Computed values

rev-vdW-DF2 predicts that PtPdSe2 [R3m] has a calculated band gap Eg of 0.00 eV. DFT-LDA gives InBNSb [P3m1] an electronic DOS in a window of about ±0.2 eV centered on the Fermi energy of 0.125 states/eV per atom. LDA (VWN) gives cubic strontium ferrate(IV) an electronic DOS in a window of about ±0.2 eV centered on the Fermi energy of 0.230 states/eV per atom, a degree of spin polarisation around EF of -31.73 % and a maximum site-projected spin moment of 2.654 Bohr magnetons. In experiments on it, the ordered moment is 2.7 μB (perovskite, for Fe, 77 K, helical spin structure). DFT-LDA gives SnIn3 [Cmmm] (-0.75% biaxial strain in the (010) plane) (remark: without LO-TO splitting) a maximum zone-center phonon frequency (no LO-TO splitting) of 121 cm-1. DFT-LDA gives a two-dimensional structure of SnMoSe4 an electron work function of 5.30 eV. DFT (PBEsol) predicts that zinc-blende cadmium(II) telluride [F-43m] (-0.5% uniaxial strain along [111]) (remark: doubtful) has a mean high-frequency relative permittivity of 9.499 and a zero-frequency electronic refractive index (directional average) of 3.082. Experiment gives unstrained CdTe (zincblende, F-43m) an electronic permittivity of 7.18 and a refractive index of 2.84 (single crystal, at 1000 nm). DFT (PBEsol) gives WTiCN [P3m1] (-2% uniaxial strain along [0001]) a volume of 9.9 Å^3/atom. rev-vdW-DF2 predicts that GeSi2C2Sn [P3m1] has a heat of formation of 0.05 eV/atom. DFT (PBEsol) predicts that beta-chromium heminitride (-0.75% biaxial strain in the (0001) plane) has an electronic DOS in a window of about ±0.2 eV centered on the Fermi energy of 1.022 states/eV per atom, a strain energy Es of 1.386 meV/atom and a ⟨σ∥⟩ (tension positive) of -3.090 GPa. DFT (PBEsol) gives Cd6Se5Te [R3] a heat of formation of -0.52 eV/atom. DFT (PBEsol) predicts that TaV3O8 [Amm2] (+1% uniaxial strain along [010]) has a volume of 12.0 Å^3/atom. DFT (PBE) predicts that PbGe2Te3 [P-3m1] has an a-axis lattice constant of 4.353 Å, a c-axis length of 10.83 Å, a crystallographic density Dx of 6.868 g/cc, a mean distance to the closest neighbouring atom of 3.056 Å, a smallest first-neighbour distance of germanium of 3.015 Å and a maximum distance from Ge to its first-shell neighbors of 3.025 Å.